{"formula": "Au3 Sb4 Tb3", "sg": "I-43d, no. 220", "xc": "r2SCAN", "highest electromechanical coupling k² in the thickness-shear mode [%]": 5.9, "highest transverse thin-film piezoelectric coefficient e31,f [C/m2]": 0.98, "maximum harvesting FOM (e31,f)²/(ε_0ε_r) [GPa]": 3.4}
{"formula": "Rb1 S2 Sc1", "sg": "R-3m, no. 166", "case": "for T = 300 K", "xc": "r2SCAN", "lattice thermal conductivity along the a axis within a single 100 nm grain [W/m·K]": 3.9, "κL ∥ b (within one 100 nm grain) [W/m·K]": 3.9, "single-grain lattice thermal conductivity κl (c axis, 100 nm grain) [W/m·K]": 1.9}
{"formula": "Ge1 Hf1 S4", "sg": "Cmc21, no. 36", "case": "for T = 300 K", "xc": "r²SCAN+rVV10", "κL along a [W/m·K]": 24, "κL,b [W/m·K]": 1.6, "c-axis lattice thermal conductivity [W/m·K]": 5.3}
{"formula": "Ba2 O3 Pd1", "sg": "Immm, no. 71", "case": "negative charge carriers (e⁻)", "xc": "r²SCAN + SOC", "remark": "The undoped crystal's own electrons and holes change the coefficient by 10 μV/K or more up to 10¹⁸ per cm³ at 300 K, up to 10¹⁹ at 600 K and up to 10²⁰ at 900 K, and the second set's often at heavier doping and lower temperature too. Those values hang on the gap, and on giving electrons and holes the same relaxation time. r2SCAN usually makes a gap too narrow. HSE06 gives these bands a gap of 1.70 eV", "absolute Seebeck coefficient S(T = 300 K) at doping level N = 1e+18 cm⁻³ [μV/K]": -505, "absolute Seebeck coefficient S(T = 300 K) at doping level N = 1e+19 cm⁻³ [μV/K]": -332, "absolute Seebeck coefficient S(T = 300 K) at doping level N = 1e+20 cm⁻³ [μV/K]": -155, "absolute Seebeck coefficient S(T = 300 K) at doping level N = 1e+21 cm⁻³ [μV/K]": -46}
{"formula": "Ba2MgH6", "sg": "P-3m1", "case": "electrons", "xc": "r²SCAN + SOC", "maximum S²σ/τ at 300 K [×10¹⁰ W/(m K² s)]": 19, "maximum S²σ/τ at 600 K [×10¹⁰ W/(m K² s)]": 57, "maximum S²σ/τ at 900 K [×10¹⁰ W/(m K² s)]": 92}
{"formula": "Ru1 S1 Se1", "sg": "P213, no. 198", "case": "for T = 300 K", "xc": "r2SCAN", "lattice heat conductivity [W/m·K]": 21, "κ_lat without phonon-isotope scattering [W/m·K]": 22, "lattice contribution to the thermal conductivity with 100 nm grains [W/m·K]": 11, "lattice thermal diffusivity αL [mm²/s]": 9.3, "heat capacity at constant volume (Cv) [MJ/(m³ K)]": 2.24, "heat-capacity-weighted anharmonic linewidth (% of frequency)": 0.31}
{"formula": "Ag3 Na1 O2", "sg": "Ibam, no. 72", "xc": "r2SCAN", "F_vib including zero-point energy at 50 K [meV per atom]": 40, "F_vib including zero-point energy at 100 K [meV per atom]": 35, "F_vib including zero-point energy at 200 K [meV per atom]": 15, "F_vib including zero-point energy at 298 K [meV per atom]": -14, "F_vib including zero-point energy at 600 K [meV per atom]": -145, "F_vib including zero-point energy at 1000 K [meV per atom]": -377}
{"formula": "AgIn2AsS2", "sg": "I-4m2", "case": "electrons", "xc": "HSE06 + SOC", "absolute Seebeck coefficient S(T = 600 K) at doping level N = 1e+18 cm⁻³ [μV/K]": -300, "absolute Seebeck coefficient S(T = 600 K) at doping level N = 1e+19 cm⁻³ [μV/K]": -131, "absolute Seebeck coefficient S(T = 600 K) at doping level N = 1e+20 cm⁻³ [μV/K]": -45}
{"formula": "CsSmMnSe3", "sg": "Cmcm", "xc": "r²SCAN+rVV10 and HSE06", "highest infrared-active longitudinal optical mode frequency [cm-1]": 263}
{"formula": "In2 La1 Pd1", "sg": "Cmcm, no. 63", "xc": "r2SCAN", "La-projected ⟨ωph⟩ [cm-1]": 94, "Pd-projected ⟨ωph⟩ [cm-1]": 103, "In-projected ⟨ωph⟩ [cm-1]": 105}
{"formula": "As1 Mg3 N1", "sg": "P4/mbm, no. 127", "xc": "r2SCAN", "remark": "without LO-TO splitting", "highest optical phonon frequency at Γ [cm-1]": 553}
{"formula": "KScS2", "sg": "R-3m", "xc": "r2SCAN", "electron Fröhlich parameter αe": 1.92, "polaronic binding energy of a conduction electron [meV]": 83, "polaron effective mass m*p (electron) [mₑ]": 1.1, "αh": 1.83, "polaron binding energy for holes [meV]": 78, "hole polaron effective mass [mₑ]": 1.1}